{"formula": "InY₃Br₃", "sg": "Pm-3m", "xc": "r2SCAN+rVV10", "density [g/cm³]": 5.03, "energy above competing phases [meV/atom]": 89, "cohesive energy [eV/atom]": 4.25, "states at Fermi level [per eV per atom]": 0.21}
{"formula": "BiBa₂F₄", "sg": "R3m", "xc": "r2SCAN+rVV10", "density [g/cm³]": 5.83, "energy above competing phases [meV/atom]": 61, "cohesive energy [eV/atom]": 5.04}
{"formula": "Pb₅TaHfTe", "sg": "P4/nmm", "xc": "r2SCAN+rVV10", "density [g/cm³]": 11.30, "energy above competing phases [meV/atom]": 33, "cohesive energy [eV/atom]": 4.30, "states at Fermi level [per eV per atom]": 0.48}
{"formula": "TcLaPO", "sg": "P4/nmm", "xc": "r2SCAN meta-GGA", "density [g/cm³]": 6.63, "energy above competing phases [meV/atom]": -47, "cohesive energy [eV/atom]": 6.22, "states at Fermi level [per eV per atom]": 0.48}
{"formula": "Ga₃Ir", "sg": "P4₂/mnm", "xc": "DFT (PBEsol)", "density [g/cm³]": 9.58, "states at Fermi level [per eV per atom]": 0.05}
{"formula": "MgLa₂Si₂", "sg": "P4/mbm", "xc": "r2SCAN+rVV10", "density [g/cm³]": 4.71, "energy above competing phases [meV/atom]": -52, "cohesive energy [eV/atom]": 4.71, "states at Fermi level [per eV per atom]": 0.37}
{"formula": "Al₂Zn₂AgIr₃", "sg": "P4/mmm", "xc": "r2SCAN meta-GGA", "density [g/cm³]": 12.89, "energy above competing phases [meV/atom]": 33, "cohesive energy [eV/atom]": 4.91, "states at Fermi level [per eV per atom]": 0.25}
{"formula": "CuSe₂Br", "sg": "P2₁/c", "xc": "r2SCAN+rVV10", "density [g/cm³]": 5.00, "energy above competing phases [meV/atom]": -23, "cohesive energy [eV/atom]": 2.99}
{"formula": "PbV2O6", "sg": "P-3", "xc": "r2SCAN meta-GGA", "density [g/cm³]": 5.81, "energy above competing phases [meV/atom]": 5, "cohesive energy [eV/atom]": 5.54, "expt.": "PbV2O6 (Pnma): density = 5.88 g/cm³"}
{"formula": "Zn₄PdCa", "sg": "P-6m2", "xc": "DFT (PBEsol)", "density [g/cm³]": 6.71, "states at Fermi level [per eV per atom]": 0.45}
{"formula": "AsSeCl", "sg": "P2₁/c", "xc": "r2SCAN+D4", "density [g/cm³]": 3.92, "energy above competing phases [meV/atom]": 19}
{"formula": "TcZrCaH₆", "sg": "F-43m", "xc": "DFT (PBEsol)", "density [g/cm³]": 4.87, "states at Fermi level [per eV per atom]": 0.43}
{"formula": "Na₂NO₃Br", "sg": "Pnma", "xc": "r2SCAN+rVV10", "density [g/cm³]": 2.77, "energy above competing phases [meV/atom]": 20, "cohesive energy [eV/atom]": 3.69}
{"formula": "TlBO₃", "sg": "R-3c", "xc": "r2SCAN meta-GGA", "density [g/cm³]": 7.58, "energy above competing phases [meV/atom]": -39, "cohesive energy [eV/atom]": 5.06}
{"formula": "Sr₂Se", "sg": "P4/nmm", "xc": "DFT (PBE)", "density [g/cm³]": 3.52, "energy above competing phases [meV/atom]": 72, "cohesive energy [eV/atom]": 3.26, "states at Fermi level [per eV per atom]": 0.52}
{"formula": "AlInSeS₂", "sg": "Cmc2₁", "xc": "r2SCAN+rVV10", "density [g/cm³]": 4.05, "energy above competing phases [meV/atom]": 29, "cohesive energy [eV/atom]": 4.00}
{"formula": "Cs3Pb2F7", "sg": "C2/c", "xc": "r2SCAN meta-GGA", "density [g/cm³]": 5.54, "energy above competing phases [meV/atom]": 5, "cohesive energy [eV/atom]": 3.88}
{"formula": "CuLa₂", "sg": "Pnma", "xc": "r2SCAN meta-GGA", "density [g/cm³]": 6.66, "energy above competing phases [meV/atom]": -7, "cohesive energy [eV/atom]": 4.03, "states at Fermi level [per eV per atom]": 0.79}
{"formula": "Hf₃N", "sg": "P6₃/mmc", "xc": "r2SCAN meta-GGA", "density [g/cm³]": 13.25, "energy above competing phases [meV/atom]": 80, "cohesive energy [eV/atom]": 6.94, "states at Fermi level [per eV per atom]": 0.81}
{"formula": "HgPbSeCl₂", "sg": "Cmcm", "xc": "r2SCAN meta-GGA", "density [g/cm³]": 6.80, "energy above competing phases [meV/atom]": 42, "cohesive energy [eV/atom]": 2.58}
{"formula": "RbCl5", "sg": "P63/mmc", "xc": "r2SCAN+rVV10", "density [g/cm³]": 2.41, "energy above competing phases [meV/atom]": 56, "cohesive energy [eV/atom]": 2.11}
{"formula": "VBaO₃F", "sg": "Pnma", "xc": "r2SCAN meta-GGA", "density [g/cm³]": 4.98, "energy above competing phases [meV/atom]": 38, "cohesive energy [eV/atom]": 5.83}
{"formula": "SnCsF₃", "sg": "R3m", "xc": "r2SCAN meta-GGA", "density [g/cm³]": 4.49, "energy above competing phases [meV/atom]": 57, "cohesive energy [eV/atom]": 3.97}
{"formula": "huntite-type YGa₃B₄O₁₂", "xc": "r2SCAN meta-GGA", "density [g/cm³]": 4.61, "energy above competing phases [meV/atom]": 4, "cohesive energy [eV/atom]": 6.14}
{"formula": "Sn₃Hf₇B₈", "sg": "P-6m2", "xc": "r2SCAN meta-GGA", "density [g/cm³]": 11.35, "energy above competing phases [meV/atom]": 12, "cohesive energy [eV/atom]": 6.61, "states at Fermi level [per eV per atom]": 0.16}
{"formula": "AuKSe", "sg": "Cmme", "xc": "r2SCAN+rVV10", "density [g/cm³]": 5.56, "energy above competing phases [meV/atom]": 49, "cohesive energy [eV/atom]": 3.23}
{"formula": "BiAgSBr₂", "sg": "Cmcm", "xc": "r2SCAN+D4", "density [g/cm³]": 6.49, "energy above competing phases [meV/atom]": 0}
{"formula": "Bi₂Ag₂Ba", "sg": "I4/mmm", "xc": "r2SCAN meta-GGA", "density [g/cm³]": 8.62, "energy above competing phases [meV/atom]": 20, "cohesive energy [eV/atom]": 2.93, "states at Fermi level [per eV per atom]": 0.26}
{"formula": "Ti₂CH₂", "sg": "P-3m1", "xc": "r2SCAN+rVV10", "density [g/cm³]": 4.41, "energy above competing phases [meV/atom]": -103, "cohesive energy [eV/atom]": 5.31, "states at Fermi level [per eV per atom]": 0.16}
{"formula": "HgK₂Te₂", "sg": "C2/m", "xc": "r2SCAN+rVV10", "density [g/cm³]": 4.33, "cohesive energy [eV/atom]": 2.36}
{"formula": "AgRb₂I₃", "sg": "P-62m", "xc": "r2SCAN meta-GGA", "density [g/cm³]": 3.74, "energy above competing phases [meV/atom]": 64, "cohesive energy [eV/atom]": 2.56, "expt.": "AgRb2I3 (K2AgI3 type, Pnma): density = 4.23 g/cm³ (single crystal, measured density)"}
{"formula": "Lu₆CaRb₇F₂₇", "sg": "Immm", "xc": "r2SCAN meta-GGA", "density [g/cm³]": 4.51}